metavariscite-type InPO4·2H2O (001), terminated by H (out of OH2) over OH (out of OH2), O, O, P, InOH, O2H, O2H, InOH, P, O, O and OH2; r2SCAN meta-GGA; surface energy: 0.43 J/m2
CoGd3Ni (100) (space group C2/m), terminated by Ni over Gd; r2SCAN meta-GGA; surface energy: 1.23 J/m2